First-principles data

| crystal | space group | case | functional | remark | result |
|---|---|---|---|---|---|
| 4H-SiC | P63mc | interstitial H next to interstitial H, net spin 1 μB at charge -1 and 0 μB at charge -2 | DD-r2SCAN + one-dimensional multiphonon theory with HSE06 coupling | one charge is never the lowest (negative U); the pair isn't bound at some charges; the carrier changes its orbital on the way; such values missed their lab check badly, and real capture can be far faster | electron capture cross section by direct multiphonon emission at 300 K for the defect in charge state -1 3e-19 cm² |
| c-elemental silicon | - | Ni at a substitutional site, total magnetic moment 0 μB for q = 0 and 1 μB for q = -1 | DD-r2SCAN + one-dimensional multiphonon theory with HSE06 coupling | the spin is unsure; the carrier changes its orbital on the way; from an extrapolated curve; such values missed their lab check badly, and real capture can be far faster | electron capture cross section by direct multiphonon emission at 300 K for the defect in charge state 0 2.3e-20 cm² |
| wurtzite aluminium nitride | - | Ni-for-Al substitution, total magnetic moment 2 μB for q = +1 and 3 μB for q = 0 | HISS + one-dimensional multiphonon theory with HSE06 coupling | near or past the s-wave limit, so it only shows fast capture; depends on where the coupling is taken; such values missed their lab check badly, and real capture can be far faster | direct non-radiative multiphonon capture cross-section for holes at 300 K, defect initially in charge state 0 4.8e-14 cm² |
| monoclinic hafnium(IV) oxide | - | B at an interstitial site, μ_tot(q = -2) = 1 μB, μ_tot(q = -3) = 0 μB, q = -3 in a metastable atomic configuration | DD-r2SCAN + one-dimensional multiphonon theory with HSE06 coupling | one charge is never the lowest (negative U); such values missed their lab check badly, and real capture can be far faster | electron capture cross section by direct multiphonon emission at 300 K for the defect in charge state -2 6.4e-19 cm² |
| beta-gallium sesquioxide | - | W-for-Ga substitution, on Ga bonded to 6 O at 2.00 Å on average, magnetization 0 μB per cell at charge +3 and 1 μB per cell at charge +2 | HISS + one-dimensional multiphonon theory with HSE06 coupling | from an extrapolated curve; other routes probably dominate; depends on where the coupling is taken; such values missed their lab check badly, and real capture can be far faster | electron capture cross section by direct multiphonon emission at 300 K for the defect in charge state +3 2.5e-20 cm² |
| zinc blende SiGe | F-43m | Y-for-Si substitution, ordered alloy, total magnetic moment 1 μB for q = 0 and 0 μB for q = -1 | HISS + one-dimensional multiphonon theory with HSE06 coupling | from an extrapolated curve; near or past the s-wave limit, so it only shows fast capture; such values missed their lab check badly, and real capture can be far faster | direct non-radiative multiphonon capture cross-section for holes at 300 K, defect initially in charge state -1 6.5e-17 cm² |
| alpha-quartz silicon(IV) oxide | - | Al-for-Si substitution, total magnetic moment 2 μB for q = +1 and 1 μB for q = 0 | DD-r2SCAN + one-dimensional multiphonon theory with HSE06 coupling | the carrier changes its orbital on the way; from an extrapolated curve; such values missed their lab check badly, and real capture can be far faster | direct non-radiative multiphonon capture cross-section for holes at 300 K, defect initially in charge state 0 8.5e-15 cm² |
| diamond-cubic Ge | Fd-3m | Ag on Ge's site, net spin 1 μB at charge 0 and 2 μB at charge -1 | HISS + one-dimensional multiphonon theory with HSE06 coupling | the spin is unsure; from an extrapolated curve; other routes probably dominate; such values missed their lab check badly, and real capture can be far faster | direct non-radiative multiphonon capture cross-section for holes at 300 K, defect initially in charge state -1 4.1e-18 cm² |
| wurtzite gallium mononitride | P6_3mc | antisite Ga on the N sublattice, total magnetic moment 2 μB for q = +2 and 3 μB for q = +1 | DD-r2SCAN + one-dimensional multiphonon theory with HSE06 coupling | the carrier changes its orbital on the way; other routes probably dominate; depends on where the coupling is taken; such values missed their lab check badly, and real capture can be far faster | electron capture cross section by direct multiphonon emission at 300 K for the defect in charge state +2 3.3e-22 cm² |
| monoclinic hafnium zirconate | Pc | Mn-for-Hf substitution, total magnetic moment 3 μB for q = 0 and 4 μB for q = -1 | HISS + one-dimensional multiphonon theory with HSE06 coupling | the host also self-traps holes; near or past the s-wave limit, so it only shows fast capture; such values missed their lab check badly, and real capture can be far faster | direct non-radiative multiphonon capture cross-section for holes at 300 K, defect initially in charge state -1 1.1e-14 cm² |
| B1 magnesium monoxide | - | P-for-O substitution, total magnetic moment 0 μB for q = +3 and 1 μB for q = +2 | HSE06 + one-dimensional multiphonon theory | it has rearranged away from the named sites; a lower electronic state was found; one charge is never the lowest (negative U); the carrier changes its orbital on the way; one vibration describes it poorly; from an extrapolated curve; other routes probably dominate; such values missed their lab check badly, and real capture can be far faster | electron capture cross section by direct multiphonon emission at 300 K for the defect in charge state +3 2.4e-16 cm²; electron capture cross section by direct multiphonon emission at 150 K for the defect in charge state +3 2.7e-16 cm²; electron capture cross section by direct multiphonon emission at 450 K for the defect in charge state +3 3.3e-16 cm²; C_n (300 K, direct multiphonon capture, defect charge q = +3 before capture) 4.7e-09 cm³/s; thermal activation energy of σ_n near 300 K, electron capture at q = +3 0.01 eV |
| rutile titanium(IV) oxide | - | Ag-for-Ti substitution, total magnetic moment 1 μB for q = -2 and 0 μB for q = -3 | r2SCAN + one-dimensional multiphonon theory with HSE06 coupling | depends on the cell's size; such values missed their lab check badly, and real capture can be far faster | electron capture cross section by direct multiphonon emission at 300 K for the defect in charge state -2 3.5e-16 cm² |
| ZB gallium monoarsenide | - | Ga vacancy, total magnetic moment 3 μB for q = 0 and 2 μB for q = -1 | HSE06 + one-dimensional multiphonon theory | the spin is unsure; from an extrapolated curve; near or past the s-wave limit, so it only shows fast capture; such values missed their lab check badly, and real capture can be far faster | direct non-radiative multiphonon capture cross-section for holes at 300 K, defect initially in charge state -1 5.8e-13 cm²; direct non-radiative multiphonon capture cross-section for holes at 150 K, defect initially in charge state -1 1.4e-12 cm²; direct non-radiative multiphonon capture cross-section for holes at 450 K, defect initially in charge state -1 3.3e-13 cm²; nonradiative hole capture coefficient at 300 K, direct multiphonon emission, for a centre initially in charge state -1 8.8e-06 cm³/s; E_a of the hole-capture cross-section σ_p(T) around 300 K (initial charge state q = -1) -0.04 eV |
| monoclinic indium gallium zinc oxide | P2/m | N-for-O substitution, cation-ordered model, O sublattice site surrounded by 3 In + 1 Zn at 2.12 Å on average, spin moment 1 μB at charge +4 and 2 μB at charge +3, higher-energy local minimum at charge +3 | HSE06 + one-dimensional multiphonon theory | it has rearranged away from the named sites; one charge is never the lowest (negative U); an unsure charge correction; from an extrapolated curve; near or past the s-wave limit, so it only shows fast capture; such values missed their lab check badly, and real capture can be far faster | electron capture cross section by direct multiphonon emission at 300 K for the defect in charge state +4 1.4e-11 cm²; electron capture cross section by direct multiphonon emission at 150 K for the defect in charge state +4 2.9e-11 cm²; electron capture cross section by direct multiphonon emission at 450 K for the defect in charge state +4 9.1e-12 cm²; C_n (300 K, direct multiphonon capture, defect charge q = +4 before capture) 0.00033 cm³/s; thermal activation energy of σ_n near 300 K, electron capture at q = +4 -0.03 eV |
| zinc blende indium monophosphide | - | P vacancy, total magnetic moment 1 μB for q = +2 and 0 μB for q = +1 | r2SCAN + one-dimensional multiphonon theory with HSE06 coupling | one charge is never the lowest (negative U); one vibration describes it poorly; one charge would lose its carrier to a band; such values missed their lab check badly, and real capture can be far faster | direct non-radiative multiphonon capture cross-section for holes at 300 K, defect initially in charge state +1 1.8e-21 cm² |
| corundum (aluminum(III) oxide) | - | Ir-for-Al substitution, total magnetic moment 2 μB for q = +2 and 1 μB for q = +1 | HSE06 + one-dimensional multiphonon theory | from an extrapolated curve; such values missed their lab check badly, and real capture can be far faster | direct non-radiative multiphonon capture cross-section for holes at 300 K, defect initially in charge state +1 2.7e-19 cm²; direct non-radiative multiphonon capture cross-section for holes at 150 K, defect initially in charge state +1 3.7e-20 cm²; direct non-radiative multiphonon capture cross-section for holes at 450 K, defect initially in charge state +1 6.4e-19 cm²; nonradiative hole capture coefficient at 300 K, direct multiphonon emission, for a centre initially in charge state +1 2.1e-12 cm³/s; E_a of the hole-capture cross-section σ_p(T) around 300 K (initial charge state q = +1) 0.06 eV |
| β-trisilicon tetranitride | P6_3/m | H at an interstitial site, μ_tot(q = +1) = 0 μB, μ_tot(q = 0) = 1 μB, q = 0 in a metastable atomic configuration | r2SCAN + one-dimensional multiphonon theory with HSE06 coupling | one charge is never the lowest (negative U); from an extrapolated curve; other routes probably dominate; near or past the s-wave limit, so it only shows fast capture; such values missed their lab check badly, and real capture can be far faster | electron capture cross section by direct multiphonon emission at 300 K for the defect in charge state +1 2.3e-15 cm² |
| tetragonal hafnium(IV) silicate | I4_1/amd | Hf vacancy, total magnetic moment 1 μB for q = -1 and 0 μB for q = -2 | HISS + one-dimensional multiphonon theory with HSE06 coupling | one charge is never the lowest (negative U); from an extrapolated curve; near or past the s-wave limit, so it only shows fast capture; such values missed their lab check badly, and real capture can be far faster | direct non-radiative multiphonon capture cross-section for holes at 300 K, defect initially in charge state -2 1.5e-13 cm² |
| bixbyite diindium trioxide | - | Li-for-In substitution, on In bonded to 6 O at 2.19 Å on average, magnetization 1 μB per cell at charge -1 and 0 μB per cell at charge -2 | DD-r2SCAN + one-dimensional multiphonon theory with HSE06 coupling | one charge is never the lowest (negative U); other routes probably dominate; such values missed their lab check badly, and real capture can be far faster | electron capture cross section by direct multiphonon emission at 300 K for the defect in charge state -1 6.4e-19 cm² |